Simulation summary

high-temperature monoclinic bismuth orthophosphate by r2SCAN shifted to the HSE06 gap with spin–orbit coupling => onset of direct absorption at 1 per μm 4.75 eV, calculated onset above band gap 0.11 eV, onset of direct absorption at 10 per μm 4.90 eV, direct absorption at 589 nm 0.00 per μm, efficiency of an ideal solar cell 0.5 μm thick by direct absorption 0.0 %
Mo2RuTe4 (space group P1, No. 1) by r2SCAN+rVV10 => elastic constant (C45) 0.8 GPa, elastic constant (C46) 0.8 GPa, elastic constant (C56) -0.2 GPa
Pd6AuSb (space group P-6m2) by DFT-r2SCAN => plasma frequency 2.93 eV, rms Fermi velocity 3.39 ×10⁵ m/s, resistivity times mean free path 22.1 ×10⁻¹⁶ Ω m², lowest plasma frequency 2.72 eV, highest plasma frequency 3.32 eV, resistivity times mean free path along best axis 19.1 ×10⁻¹⁶ Ω m²
F7HITl (space group P-1, No. 2) by DFT-r2SCAN => field gradient Vzz (I) -36.1 ×10²¹ V/m², field gradient's asymmetry (I) 0.04, quadrupole coupling size (I) 600 MHz, highest NQR line (I) 180 MHz
Rb2CeSnS4 (space group P2/m) by r2SCAN+rVV10 => electron mass (along b) 5.5 m_e
BaCd2AsP (space group P3m1) by DFT-HSE06 => calculated least direct gap 1.20 eV, calculated band gap with spin-orbit coupling 1.14 eV
InSn2Y2 (space group P4/mbm, No. 127) by DFT-r2SCAN => mean Bader basin volume (Y) 18.2 Å³, mean Bader basin volume (In) 31.4 Å³, mean Bader basin volume (Sn) 33.5 Å³
Pt2ScSn2V (space group Pmn21, No. 31) by DFT-HSE06 => calculated least direct gap 0.31 eV, calculated band gap with spin-orbit coupling 0.15 eV